DFT results

1. bare monoclinic ZrO2(001), surface Zr atom (bonded to 4 O, and to 2 O of the adsorbate; 0.8 Å below the adsorbate-free surface's top heavy atom) beside reacted acetylacetone (enol) (split into C5H7O2 (on Zr) and H (on O)), coverage 0.93 per nm²: r2SCAN on r2SCAN+rVV10 geometries (remark: the surface is metastable, as it has a lower form; other products may be lower) ground-state q_Bader(Zr) 2.61 e, Bader charge of Zr with the core hole (hole charge included) 2.66 e